When tetragonal tin (110) on a cubic zirconia (111) substrate is calculated with r2SCAN+rVV10 with HSE06 band edges (remark: this method failed a lab check: a barrier's change between two metals on one substrate), the n-type Schottky barrier height is 1.50 eV and the p-type Schottky barrier height is 3.49 eV.
When the magnesium oxide (001)–nickel (111) interface is calculated with r2SCAN+rVV10 with HSE06 band edges, the n-type Schottky barrier height is 3.24 eV.
When hexagonal magnesium (10-10) on a trigonal Mg3Nb6O11 (0001) substrate is calculated with r2SCAN+rVV10 with HSE06 band edges (remark: this method failed a lab check: a barrier's change between two metals on one substrate), the n-type Schottky barrier height is 0.268 eV and the p-type Schottky barrier height is 0.914 eV.
When the Ca-terminated calcium titanate (010)–CuAu (101) interface is calculated with r2SCAN+rVV10 with HSE06 band edges, the n-type Schottky barrier height is 1.76 eV.
When hexagonal rhenium (0001) on a silica (101) [P41212] substrate is calculated with r2SCAN+rVV10 with HSE06 band edges (remark: this method failed a lab check: a barrier's change between two metals on one substrate), the n-type Schottky barrier height is 2.90 eV and the p-type Schottky barrier height is 4.66 eV.
When MAX-phase Ti2AlN (0001) on a cubic SnF3 (100) substrate, coincidence cell 2 is calculated with r2SCAN+rVV10 with HSE06 band edges (remark: this method failed a lab check: a barrier's change between two metals on one substrate), the n-type Schottky barrier height is 0.862 eV and the p-type Schottky barrier height is 3.11 eV.
When hexagonal Zr5Ge3 (0001) on a rhombohedral alumina (0001) substrate is calculated with r2SCAN+rVV10 with HSE06 band edges (remark: this method failed a lab check: a barrier's change between two metals on one substrate), the n-type Schottky barrier height is 3.66 eV and the p-type Schottky barrier height is 4.54 eV.
When orthorhombic ditungsten carbide (010) on a tetragonal Ba4Sb2O (101) substrate is calculated with r2SCAN+rVV10 with HSE06 band edges (remark: this method failed a lab check: a barrier's change between two metals on one substrate), the n-type Schottky barrier height is 0.101 eV and the p-type Schottky barrier height is 0.855 eV.
We ran r2SCAN+rVV10 with HSE06 band edges on cubic ZrRu (110) on a perovskite lanthanum lutetium oxide (100) substrate (remark: this method failed a lab check: a barrier's change between two metals on one substrate) and found that its n-type Schottky barrier height is 2.91 eV and its p-type Schottky barrier height is 3.65 eV.
When fcc nickel (110) on a rhombohedral boron (11-20) substrate, coincidence cell 3 is calculated with r2SCAN+rVV10 with HSE06 band edges (remark: this method failed a lab check: a barrier's change between two metals on one substrate), the n-type Schottky barrier height is 2.11 eV and the p-type Schottky barrier height is -0.0568 eV.
We ran r2SCAN+rVV10 with HSE06 band edges on Cu(111) on Sb2O3(100) (valentinite structure) and found that its n-type Schottky barrier height is 1.20 eV.
We ran r2SCAN+rVV10 with HSE06 band edges on Tl(0001) on SiO2(0001) (quartz structure) and found that its n-type Schottky barrier height is 1.56 eV.
We ran r2SCAN+rVV10 with HSE06 band edges on fcc gold (111) on an orthorhombic Bi2TeO6 (111) substrate (remark: this method failed a lab check: a barrier's change between two metals on one substrate) and found that its n-type Schottky barrier height is 0.620 eV and its p-type Schottky barrier height is 2.35 eV.
We ran r2SCAN+rVV10 with HSE06 band edges on Fm-3m Pd(100) on Cmc21 Bi2SiO5(110) (remark: this method failed a lab check: a barrier's change between two metals on one substrate) and found that its n-type Schottky barrier height is 1.92 eV and its p-type Schottky barrier height is 1.82 eV.
When fcc nickel (100) on a tetragonal tristrontium silicate (100) substrate is calculated with r2SCAN+rVV10 with HSE06 band edges (remark: this method failed a lab check: a barrier's change between two metals on one substrate), the n-type Schottky barrier height is 3.28 eV and the p-type Schottky barrier height is 2.33 eV.
We ran r2SCAN with hybrid band edges on amorphous Si0.9Sc0.1O1.95 on GaN (remark: a learned potential made the glass; this method failed a lab check: barrier for electrons) and found that its ΔEc (Si0.9Sc0.1O1.95 relative to GaN) is 3.93 eV.